First-principles data

| Crystal | Space group | System | experiment | Functional | Result |
|---|---|---|---|---|---|
| K2WO4 | C2/m | - | density = 4.208 g/cm³ (monoclinic) | r2SCAN+rVV10 | density 4.36 g/cm³; energy above competing phases -86 meV/atom; cohesive energy 5.46 eV/atom |
| Sc4BiSe2 | Cmcm | - | - | r2SCAN | density 5.71 g/cm³; energy above competing phases 51 meV/atom; cohesive energy 4.63 eV/atom; states at Fermi level 0.55 per eV per atom |
| Ag$_2$SiO$_3$ | P2$_1$2$_1$2$_1$ | - | density = 6070 kg/m³ (orthorhombic) | r2SCAN+rVV10 | density 6.11 g/cm³; energy above competing phases 9 meV/atom; cohesive energy 4.88 eV/atom |
| TbAg4Cd | F-43m | - | - | r2SCAN | density 9.80 g/cm³; energy above competing phases -3 meV/atom; states at Fermi level 0.47 per eV per atom |
| Dy$_5$InGe$_2$ | I4/mcm | - | - | r2SCAN | density 8.48 g/cm³; energy above competing phases 12 meV/atom; states at Fermi level 0.52 per eV per atom |
| HfSnSe | P4/nmm | - | - | r2SCAN | density 9.60 g/cm³; energy above competing phases 129 meV/atom; cohesive energy 4.83 eV/atom; states at Fermi level 0.17 per eV per atom |
| La$_2$Mn$_6$CrRh$_7$O$_{24}$ | R$\bar{3}$ | - | - | HSE06 | density 7.01 g/cm³; energy above competing phases -1 meV/atom |
| Al8Sb7N | F-43m | - | - | r2SCAN+rVV10 | density 4.32 g/cm³; energy above competing phases 245 meV/atom; cohesive energy 3.57 eV/atom; states at Fermi level 0.18 per eV per atom |
| Hf15Ti16NiAl16 | P-3m1 | no spin | - | r2SCAN | density 7.62 g/cm³; cohesive energy 5.17 eV/atom; states at Fermi level 0.851 per eV per atom |
| cubic BaZrO3 | Pm-3m | no spin | BaZrO3 (cubic, Pm-3m): density = 6.26 g/cm³ (theoretical (X-ray) density) | r2SCAN | density 6.18 g/cm³; cohesive energy 6.85 eV/atom |
| Y$_3$Ga | Pm$\bar{3}$m | - | - | r2SCAN | density 5.21 g/cm³; energy above competing phases 155 meV/atom; cohesive energy 4.05 eV/atom; states at Fermi level 0.67 per eV per atom |
| Ta$_{12}$Al | R$\bar{3}$m | - | - | r2SCAN | density 15.42 g/cm³; energy above competing phases 155 meV/atom; cohesive energy 7.55 eV/atom; states at Fermi level 0.86 per eV per atom |